ZnWF6 [R-3] by r2SCAN+U (remark: elastically unstable) => stiffness matrix element C11 11.8 GPa, stiffness matrix element C12 27.8 GPa, stiffness matrix element C13 27.8 GPa, stiffness matrix element C33 88.9 GPa, stiffness matrix element C44 31.6 GPa, stiffness matrix element C14 -11.0 GPa
Ca₃Ni₄P₄ [Immm, #71] by r2SCAN => stiffness matrix element C11 226 GPa, stiffness matrix element C12 44.8 GPa, stiffness matrix element C13 92.2 GPa, stiffness matrix element C22 157 GPa, stiffness matrix element C23 74.2 GPa, stiffness matrix element C33 191 GPa